Compound & Case & Functional & Remark & Result \\
\hline
low-density a-InGaZnO4 (ρ = 5.24 g/cm³) & Ga atom (bonded to 4 O; 3.12 Å from the defect) at interstitial H (charge -1; as a hydroxyl; nearest metals In at 2.6 Å, Zn at 2.6 Å, Ga at 3.0 Å, Ga at 3.0 Å and Ga at 3.1 Å) & HSE06 on r2SCAN geometries & such values missed their lab check; a learned potential made the glass; metals trap two of the electrons, and in HSE06 such forms are almost never as stable as charge +1 & quadrupole coupling C_Q of ⁷¹Ga 25.6 MHz \\
α-cristobalite SiO2(101) with a single-silanol density of 4.9 nm⁻² & band of the bend of OH bonded to Si (mixed with the rock of CH3 bonded to N; the highest in wavenumber of 3 such; one mode per cell) at the reacting site after the step O-H* + HfCp(NMe2)3 → O-Hf(C5H5)(NMe2)2* + HNMe2, cell covering 1.6 square nanometres & rev-vdW-DF2 & such values missed their lab check in r2SCAN+rVV10; the product may have lower forms & harmonic wavenumber 1177 cm-1 \\